First-principles data

Compound & Symmetry & Functional & Incompressibility [GPa] \\
\hline
SrPd$_2$Ga$_3$ & No. 63 & r2SCAN & 85 \\
RuNb3S6 & P6322 & r2SCAN & 113 \\
Ni$_2$CuSi$_4$ & No. 166 & r2SCAN & 152 \\
C$_2$H$_{12}$N$_6$O$_6$S$_2$Zn & No. 43 & r2SCAN+rVV10 & 31 \\
Ca$_{12}$Bi$_4$N$_3$Se & No. 229 & r2SCAN+rVV10 & 52 \\
La$_6$P$_3$SeS$_2$ & No. 12 & r2SCAN+rVV10 & 80 \\
C$_7$H$_7$NO$_3$ & No. 2 & r2SCAN+rVV10 & 13 \\
Na$_2$Sn(C$_2$O$_4$)$_2$ & No. 15 & r2SCAN & 27 \\